Calculated properties

crystal; symmetry; case; method; remark; result
amorphous Ga-Zn oxide (Ga:Zn = 1:1); -; "Ga atom (bonded to 4 O; to 5 O without the defect; 2.75 Å from the defect) at interstitial H (charge -1; as a hydroxyl; nearest metals Ga at 2.5 Å, Zn at 2.6 Å, Zn at 2.7 Å, Ga at 2.7 Å and Ga at 3.6 Å)"; HSE06 on r²SCAN geometries; "such values missed their lab check; a learned potential made the glass; metals trap two of the electrons; includes a lasting rearrangement of the glass"; quadrupole interaction constant C_Q of the ⁷¹Ga nucleus -4.8 MHz
gaseous ScCl3(NCMe); -; name: (acetonitrile)trichloroscandium; ωB97M-V//ωB97X-D3(BJ); -; r.m.s. radius of the captured electron's orbital in the anion after structural rearrangement 1.8 Å
bare RuAl(110) surface; -; "surface Ru atom (bonded to H, 6 Al and 4 Ru, and to C and Ru of the adsorbate; 0.2 Å above the adsorbate-free surface's top heavy atom) beside intact adsorbed (2,4-dimethylpentadienyl)(ethylcyclopentadienyl)ruthenium, surface concentration Γ = 1.00 nm⁻²"; PBEsol ΔSCF on r²SCAN+rVV10 geometries; "its lab check passed, but had no case like this; partly dissociated, with a bond stretched by over 18%; its calibration, in a metal, may not carry over"; binding energy of the Ru 3d5/2 photoemission line (zero at the Fermi level, calibrated using one measured line) 279.13 eV
silicon-rich hydrogenated amorphous silicon nitride (SiN:H) with 13% H (modelled as Si52N56H16); -; reaction Si-Si + NH3 → Si-NH2 + H-Si of one molecule with one Si-Si bond, at one 2.34 Å bond picked as typical, with the attacked Si bonded to 3 N and 1 Si, and the leaving Si to 2 N and 2 Si at angles of 98°, 118° and 121° to the bond; r²SCAN on r²SCAN+rVV10 geometries; "barely checked against measurements; the glass is a bond-switching model; other bonds change too; probably about 0.2 eV too low, to judge by coupled cluster on molecules; includes the molecule's move from another atom, where it may react more easily; leaves out any barrier to the bond's final parting"; activation energy Ea from the lowest-energy pre-reaction state at the bond 1.34 eV
θ-Al2O3; C2/m; Ga on Al's site next to Si on Al's site, charge 0, spin 1/2, on the Al site with 4 O at a mean 1.77 Å and the Al site with 4 O at a mean 1.77 Å, about C1 symmetry, nucleus: O with 1 Si at 1.66 Å, 1 Al at 1.80 Å and 1 Ga at 1.95 Å, 1.66 Å from the atom with the most spin; PBEsol on HSE06 geometries; this charge is never the stable one; "a_iso(¹⁷O) -196 MHz; ¹⁷O dipolar hyperfine coupling T (A∥ = a_iso + 2T) -18.7 MHz; ¹⁷O NQCC 4.24 MHz; Voronoi atomic spin population ρ 0.127 electrons"
vitreous InGaZnO4; -; one Ar atom, most stable location in one simulation box, center-to-nearest-atom distance in undisturbed glass: 1.24 Å, shortest contact: Ar···O 2.67 Å; PBE0-D3(BJ) on r²SCAN+rVV10 geometries; "not checked against measurements; a learned potential made the glass; bonds of the glass change"; solution energy E_sol (gas-phase reference, negative = bound) 1.43 eV
amorphous HfO2 with 6.7 F atoms/nm²; -; "surface Hf atom (bonded to 3 O and 3 F, and to S of the adsorbate; 2.7 Å below the adsorbate-free surface's top heavy atom) beside intact adsorbed EtSH, surface concentration Γ = 0.84 nm⁻²"; r²SCAN+rVV10; "one small patch, and a learned potential made the glass; the surface is metastable, as it has a lower form"; "Hf-O bond length (min) 1.97 Å; maximum Hf–O bond length 2.04 Å; Hf-F bond length (min) 2.21 Å; maximum Hf–F bond length 2.28 Å; Hf(surface)-S(adsorbate) bond distance 2.78 Å"
Si2Ti; Fddd; free-standing 1.07 nm thick (001) film, a shortest and c longest, 5 atomic planes, 5.1 ordered Cl adatoms per nm² on the top side, I ∥ [100] at 300 K; r²SCAN; "not checked against measurements; for the clean film: magnetic here, unlike the bulk, perhaps spuriously; for the clean film: functionals differ widely on its moments"; ballistic conductance relative to the clean film along the same crystal direction 0.888
β-Si3N4(10-10) functionalized with NH2 at 4.5/nm² and NH at 4.5/nm²; -; band of the antisymmetric Si-N stretch of NH bonded to two Si (one mode per cell) at the reacting site after the step N-H* + SiMe3(NMe2) → N-SiMe3* + HNMe2, simulation cell of 1.3 nm²; HSE06-D3(BJ); "such values missed their lab check in r2SCAN+rVV10; the product may have lower forms"; harmonic frequency 967 cm^-1
bixbyite In2O3; -; pair made of a C-for-O substitution and a W-for-In substitution (CO–WIn), ground-state structure at each charge state q; DD-r²SCAN; not checked against measurements; "algebraically smallest eigenvalue of Pij, the elastic dipole tensor, in the +3 charge state with EF at the valence-band edge (positive if the crystal expands) 0.5 eV; middle of the three eigenvalues of the elastic dipole P, charge state q = +3, Fermi level pinned at the VBM, P > 0 for expansion 5.5 eV; largest principal value of the elastic dipole tensor in charge state +3 with the Fermi level at the VBM (positive for lattice expansion) 8.0 eV"
a 2-atom Mo cluster on Si(100)-(2×1), with one OH and one H on each dimer, and every OH on the same side of the row; -; lowest form found, including any reaction with the surface; HSE06+D3(BJ)//r²SCAN+rVV10; "the same calculation in r2SCAN+rVV10 missed its lab check; may include a change of the surface itself; an atom lies within the surface; the lowest form lies wholly beneath the top layer; it reacts with the surface, and a lower structure may well be missing"; "average adatom–adatom binding energy per atom of the cluster, isolated-adatom reference (positive = attractive) 0.12 eV; cohesive energy per atom of the adsorbed cluster, including its bonding to the surface, vs. free atoms (positive = bound) 3.76 eV"
amorphous Ga-Zn oxide (Ga:Zn = 2:1); -; "O atom (bonded to 2 Ga and 1 Zn; 2.88 Å from the defect) at an O vacancy holding one H (charge -1; as H on metal; the missing O was bonded to 3 Ga; nearest metals Ga at 1.5 Å, Ga at 2.0 Å, Zn at 2.7 Å, Ga at 2.8 Å and Zn at 3.4 Å)"; r²SCAN; "such values missed their lab check; a learned potential made the glass; metals trap two of the electrons"; "oxygen-17 quadrupolar coupling C_Q 4.51 MHz; asymmetry parameter η of the electric field gradient tensor 0.52"
vitreous Zr2Al2O7; -; reaction Zr-O + H2 → Zr-H + H-O of one molecule with one Zr-O bond, reacting bond 2 Å, picked for a low product, attacked Zr CN(O) = 6, leaving O CN(Zr) = 3, angles to the bond 103°/126°, in the product; r²SCAN+rVV10; "a learned potential made the glass; other bonds change too; the attacked bond doesn't fully break"; "internuclear distance r between the attacked zirconium and the leaving oxygen 2.14 Å; interatomic distance from the attacked Zr center to the attacking H of the reacting molecule 2.01 Å; distance between the attacking H of the molecule and the transferred H 2.07 Å; r(leaving O···transferred H) 1.01 Å"
bilayer model 2 of a-SiO2 on top of a-InGaZnO4; -; "O atom (bonded to 2 Ga at 1.84 to 1.86 Å and 1 Zn at 2.06 Å; 2.6 Å from the defect's centre; 3.3 Å into the amorphous InGaZnO4 from the interface) at an O vacancy with 2 N in place of 2 O beside it (charge +5; spin moment 1 μB; 4.0 Å into the amorphous InGaZnO4 from the interface) in a stack"; PBEsol ΔSCF on HSE06 geometries; "atoms' shifts narrowly missed their lab check; one small model of the interface; the mean of any spin-split line; includes a wider rearrangement of the stack; an unsure alignment; atoms move off their sites; the defect has rebonded away from its first site"; ΔEB(O 1s) relative to the same atom in the defect-free system 1.55 eV
wurtzite AlN; P6_3mc; Hg-for-Al substitution (HgAl), charge +1, spin 1, about Cs symmetry, nucleus: Al with 4 N at 1.88 to 1.90 Å, 1.9 Å from the atom with the most spin; PBEsol on HSE06 geometries; -; "²⁷Al CQ 3.89 MHz; Voronoi atomic spin population ρ 0.002 electrons"
hydrogenated amorphous silicon, with 10% H (modelled as H12Si108); -; reaction Si-H + HCl → Si-Cl + H2 of one molecule with one Si-H bond, at one 1.5 Å bond picked as typical, with the attacked Si bonded to H at 1.50, Si at 2.33, Si at 2.35 and Si at 2.48 Å, and the leaving H to 1 Si; r²SCAN+rVV10; "a learned potential made the glass; some cells of the glass have a lower form"; "zero-point correction ΔE_ZPE for the intact molecule adjacent to the bond before reaction (vs. isolated molecule and pristine glass) 0.05 eV; zero-point vibrational energy (ZPVE) correction to the saddle-point energy relative to the free molecule and the gas-free glass 0.01 eV; vibrational zero-point term in the reaction energy (starting from the free molecule and the gas-free glass, ending with the by-product as free gas) -0.07 eV"
0.25 ML O(fcc)/Ir(111)-(2×2); -; "surface Ir atom (bonded to O and 9 Ir, and to Si of the adsorbate; 1.2 Å below the adsorbate-free surface's top heavy atom) beside intact adsorbed SiBr4, surface concentration Γ = 0.98 nm⁻²"; r²SCAN+rVV10; at best metastable, as a reacted form is lower; "iridium–oxygen bond length 2.26 Å; shortest Ir–Ir bond length 2.62 Å; d_max(Ir–Ir) 2.83 Å; Ir(surface)-Si(adsorbate) bond distance 2.45 Å"
Al_Mo substitutional defect at the coincidence-site interface of tetragonal-phase MoSi2(110) and Ti-terminated TiN(111); -; area per solute 0.71 nm², supercell with 4:9 surface cells, rotation angle 0.1°, in-plane strains in TiN of 0.9% and 0.6%; r²SCAN; "not checked against measurements; an idealized interface, with no sites tried inside the TiN; the conductor would break within itself first"; free surface segregation energy, bulk MoSi2 substitutional site → MoSi2 fracture surface (negative when surface-bound) -3.14 eV
HfN; Fm-3m; Ar trapped at a vacancy of N, Ar next to 6 Hf and 12 N; r²SCAN; "not checked against measurements; the small cell strains the interstitial, raising its energy"; "Eb of interstitial Ar to the vacancy (no ZPE, Eb > 0 for attraction) 3.77 eV; ZPE-corrected binding energy of interstitial argon to the vacancy (positive for attraction) 3.79 eV"
α-cristobalite SiO2(101) with 4.9 single silanols per nm²; -; "band of the bend of OH bonded to Si (the higher in wavenumber of 2 such; one mode per cell) at the reacting site after the step O-Ru(C5H5)* + H2O + H2O → O-Ru(OH)* + CpH + H2O (earlier: RuCp2 binds at O-H and loses Cp as CpH), 1.6 nm² cell"; r²SCAN+rVV10; "not checked against measurements; the product may have lower forms"; IR intensity per cell with the field normal to the surface 23 km/mol
amorphous oxide with a metal composition of In:Ga:Zn = 3:2:1; -; "In atom (bonded to 5 O and 1 H; to 6 O without the defect; 2.29 Å from the defect) at an O vacancy holding two H (charge +2; as one H on metal and a hydroxyl; the missing O was bonded to 2 In and 2 Ga; nearest metals Ga at 1.7 Å, In at 2.3 Å, In at 2.4 Å, Ga at 2.6 Å and In at 3.5 Å)"; r²SCAN; "such values missed their lab check, which had only other elements; a learned potential made the glass"; "¹¹⁵In NQCC (C_Q) 294 MHz; asymmetry parameter η of the electric field gradient tensor 0.76"
the gas-phase protolysis Mo(CH3O)F5 + CH3OH → Mo(CH3O)2F4 + HF; -; -; transition-state theory with Eckart tunneling on CCSD(T)//ωB97X-D3(BJ); "the same calculation in ωB97M-V missed its lab check on rates; its basis overbinds saddles with such heavy atoms, so the barrier is probably too low"; "log10 rate constant (cm3 molecule-1 s-1, 100 °C, high-P limit) -20.7; log10 rate constant (cm3 molecule-1 s-1, 200 °C, high-P limit) -19.6; log10 rate constant (cm3 molecule-1 s-1, 300 °C, high-P limit) -18.9; log10 rate constant (cm3 molecule-1 s-1, 400 °C, high-P limit) -18.3"
2-atom Zn cluster on the bare GaN(10-10) surface; -; most favorable adsorption geometry found, cluster unreacted with the surface; GGA-PBEsol; the same calculation in r2SCAN+rVV10 missed its lab check; "average adatom–adatom binding energy per atom of the cluster, isolated-adatom reference (positive = attractive) 0.01 eV; energy required to detach a single atom from the cluster onto the bare surface as an isolated adatom 0.01 eV; E/atom above the bulk metal 0.55 eV; cohesive energy per atom of the adsorbed cluster, including its bonding to the surface, vs. free atoms (positive = bound) 1.03 eV"
the gas-phase insertion B(CH3)3 + GeH2 → CH3B(CH3)GeH2CH3; -; -; PW6B95-D3(BJ)//ωB97X-D3(BJ); -; enthalpy of reaction at 298 K -120.4 kJ mol⁻¹